- elementary step SiH2OH* + * → SiHOH* + H* on Mo3Si(110) with Si termination: rev-vdW-DF2 (remark: not checked against measurements) ΔE_rxn (species adsorbed separately) 0.09 eV
- clean (10-10) surface of ruthenium, etch step O3(g) → O (on 2 Ru) + O2 (on 2 Ru) (O3 breaking its O-O bond), 0.92 nm² surface cell: RPBE//r2SCAN+rVV10 (remark: not checked against measurements; its electronic state is in doubt; r2SCAN+rVV10's magnetism here may be an artefact) energy of reaction, separated reactants to product -5.95 eV
- a-Si3N4 surface bearing 4.3 NH2 groups and 4.3 NH groups per nm², reaction N-H* + IMe → N* and (IMe·H)* (IMe = 1,3-dimethylimidazol-2-ylidene), 1.16 nm² supercell: HSE06-D3(BJ)//r2SCAN+rVV10 (remark: not checked against measurements; its edge-sharing tetrahedra may be unusually reactive; one patch of a glass that a learned potential made; the slab has a lower form) final-state energy with products adsorbed, relative to reactants at infinite separation -0.63 eV
- amorphous HfO2 film surface with an areal OH density of 6.7/nm², reaction Hf(NEtMe)4 → HfC12H32N4(H)* (in which the surface's O-H bond parts, with what it took from the surface in brackets; Hf(NEtMe)4 = tetrakis(ethylmethylamido)hafnium) at a full inhibitor layer of butanethiol (bound by BuSH + OH* → C4H9S* + H2O; 3.3 per nm²), less one molecule per cell,, 1.19 nm² supercell: HSE06-D3(BJ)//r2SCAN+rVV10 (remark: not checked against measurements; one patch of a glass that a learned potential made) final-state energy with products adsorbed, relative to reactants at infinite separation -1.70 eV
- decomposition of surface-bound CH3CHOH to surface-bound CH2CHOH and hydrogen adatom on Ni(111): RPBE//rev-vdW-DF2 (remark: not checked against measurements) ΔE_rxn (species adsorbed separately) -0.07 eV
- the reaction Co(tmeda)Cl2* → CoCl2* + tmeda* on Co(0001), tmeda: tetramethylethylenediamine: r2SCAN+rVV10//rev-vdW-DF2 (remark: this method puts whole depositions too far uphill; a bond is so stretched that an adsorbate may be little more than its pieces) ΔE_rxn (species adsorbed separately) 0.80 eV
- splitting of chemisorbed or physisorbed CHCHCHC into CHCHC* + CH* on aluminum-terminated θ-CuAl2(001): rev-vdW-DF2 (remark: not checked against measurements) ΔE_rxn (species adsorbed separately) -0.27 eV
- otherwise clean Si(001)-2×1, reaction Cl* + H* → HCl(g) (recombinative desorption) at neighbouring atoms of two dimers in one row (Ge-Cl and Ge-H), 2.36 nm² cell: RPBE//r2SCAN+rVV10 (remark: not checked against measurements; a state with two lone dangling bonds may have a lower, spin-polarized form) ΔE_rxn (separated products) 1.03 eV, reaction energy to the adsorbed products, before desorption 1.03 eV, desorption energy E_des (gaseous product) 0.01 eV
- Si(111) covered by 1 ML H (one per top Si atom), etch step (*Si)SiF3 + H(g) → *Si• + SiHF3(g) (H• breaking the last Si-Si back bond), 1.15 nm² surface cell: HSE06-D3(BJ)//r2SCAN+rVV10 (remark: not checked against measurements) energy change of reaction, separated reactants to products after desorption -0.89 eV, energy of the adsorbed products relative to the separated reactants, before desorption -1.17 eV, desorption energy of the product molecule 0.28 eV
- amorphous TiO2 with 4.1 OH per nm², reaction O-H* + MoF6 → O-MoF5* + HF (with that O pulled off the surface in the product's settled form), 1.46 nm² cell: rev-vdW-DF2//r2SCAN+rVV10 (remark: not checked against measurements; one patch of a glass that a learned potential made) final-state energy with products adsorbed, relative to reactants at infinite separation -0.12 eV, ΔEr for non-interacting reactants going to non-interacting products 0.22 eV, reaction energy from the separated reactants to the separated products, with the surface annealed -0.58 eV, desorption energy E_des of the gas-phase product 0.35 eV
- amorphous MoO3 with 4.1 OH per nm² (a model of molybdenum's native oxide), carrying the product of O-H* + MoO2Cl2 → O-MoO2Cl* + HCl, reaction MoO2Cl* + H2 → (MoO2Cl·H2)* (with its H-H bond parted), 1.46 nm² supercell: optB88-vdW//r2SCAN+rVV10 (remark: not checked against measurements; one patch of a glass that a learned potential made; the path was followed in a higher electronic state; the precursor's own reaction is doubtful) final-state energy with products adsorbed, relative to reactants at infinite separation -0.51 eV
- NiAl(110) with 1.1 F per nm² on its terrace, etch step *NiF + *F → NiF2(g) (the Ni is an adatom, and takes F from the terrace), 0.92 nm² cell: rev-vdW-DF2//r2SCAN+rVV10 (remark: not checked against measurements; its electronic state is in doubt; the open-shell product is less sure) ΔE_rxn (to separated products) 3.64 eV